At the r2SCAN meta-GGA level, Al4Ga2PN5 [C2] shows an electron effective mass of 0.32 mₑ.
At the LAK level, GaIn5P3Sb3 [Pmm2] shows an electron effective mass of 0.05 mₑ.
At the HSE06+D3(BJ) level, a 2D sheet of Sn2ZnO3 [Pmn21] (1 layer) (remark: doubtful) shows an electron effective mass of 0.55 mₑ.
According to HSE06 hybrid DFT, Ba2AuP [Fm-3m] has an electron effective mass of 0.16 mₑ.
According to r²SCAN+D3(BJ), Sc2Se3 [P-3m1] has an electron effective mass of 0.59 mₑ.
At the r²SCAN+D3(BJ) level, a 2D sheet of Ca2PbI6 [P-31m] (1 layer) shows an electron effective mass of 0.79 mₑ.
At the r²SCAN-L level, Hf4PdPtNi2Si4 [Pm] shows an electron effective mass of 0.86 mₑ.
At the HSE06+D3 level, MgI2 [P3m1] shows an electron effective mass of 0.52 mₑ.
According to HSE06+D3, a 2D sheet of C3NH5Br [P-1] (2 layers) (remark: doubtful) has an electron effective mass of 2.15 mₑ.
According to r²SCAN+D3(BJ), Ga8Te5S3 [Pm] has an electron effective mass of 0.28 mₑ.
According to r²SCAN+D3(BJ), Zr2SnS2Se4 [Cm] (remark: doubtful) has an electron effective mass of 0.47 mₑ.
At the DFT (PBEsol) level, CsAsF4 [C2] shows an electron effective mass of 1.47 mₑ.